Computed values

| compound | symmetry | method | theoretical direct bandgap Eg,dir (G0W0 with SOC) [eV] | theoretical G₀W₀+SOC gap difference Eg(direct) − Eg(fundamental) [eV] |
|---|---|---|---|---|
| monoclinic Mg₄ZnSe₅ | No. 4 | G0W0 from r²SCAN (with r²SCAN's spin-orbit coupling added) | 4.08 | 0.00 |
| CdZnTe2 | I-42d | G0W0 from r²SCAN (with r²SCAN's spin-orbit coupling added) | 1.83 | 0.00 |
| rhombohedral Rb₃Au₃Sb₂ | No. 166 | G0W0 from r²SCAN (with r²SCAN's spin-orbit coupling added) | 1.97 | 0.20 |
| InGaO₃ II | - | G0W0 from r²SCAN (with r²SCAN's spin-orbit coupling added) | 4.03 | 0.30 |
| Ag2CdSnTe2Se2 | C2 | G0W0 from r²SCAN (with r²SCAN's spin-orbit coupling added) | 0.37 | 0.00 |
| NaSi | C2/c | G0W0 from r²SCAN | 2.13 | 0.08 |
| monoclinic CaBi₄O₉ | No. 13 | G0W0 from r²SCAN (with r²SCAN's spin-orbit coupling added) | 2.55 | 0.26 |
| trigonal Ge₃TeSe₂ | No. 156 | G0W0 from r²SCAN (with r²SCAN's spin-orbit coupling added) | 0.78 | 0.19 |
| monoclinic AgZnGaTe₃ | No. 8 | G0W0 from r²SCAN (with r²SCAN's spin-orbit coupling added) | 1.00 | 0.00 |
| monoclinic Ag₂HgGeTe₂S₂ | No. 5 | G0W0 from r²SCAN (with r²SCAN's spin-orbit coupling added) | 0.74 | 0.00 |
| tetragonal barium triselenide (BaSe₃) | No. 113 | G0W0 from r²SCAN (with r²SCAN's spin-orbit coupling added) | 2.32 | 0.10 |
| ZnBeTe2 | P-4m2 | G0W0 from r²SCAN (with r²SCAN's spin-orbit coupling added) | 2.94 | 0.29 |